{"compound": "gas-phase proton-transfer reaction Rh(CH₂CHCH₂)₃ + CH₃CH₂OH → Rh(CH₂CHCH₂)₂(CH₃CH₂O) + CH₃CHCH₂", "method": "ωB97X-D3(BJ)", "first reactant's reacting Rh–C bond length [angstrom]": 2.13, "Mayer bond order of the reacting Rh-C bond in the first reactant": 1.77, "Rh Hirshfeld charge (first reactant) [e]": 0.39, "length of the reacting H–O bond in the second reactant [angstrom]": 0.96, "Mayer bond order of the reacting H-O bond in the second reactant": 0.98}
{"compound": "product complex of the gas-phase protolysis Rh(EtCp)(chd) + N2H4 → Rh(NH2NH)(chd) + EtCpH", "system": "singlet; EtCpH: 1-ethylcyclopentadiene, chd: 1,3-cyclohexadiene", "method": "ωB97X-D3(BJ)", "rhodium–carbon distance for the bond that the reaction cleaves [angstrom]": 2.23, "Mayer bond order for the rhodium–carbon bond that undergoes cleavage in the reaction": 1.00, "hydrogen–nitrogen distance for the bond that the reaction cleaves [angstrom]": 2.39, "Mayer bond order for the hydrogen–nitrogen bond that undergoes cleavage in the reaction": 0.00, "distance between the Rh and N atoms that become bonded in the reaction [angstrom]": 2.04, "MBO(Rh–N) for the bond formed during the reaction": 1.10}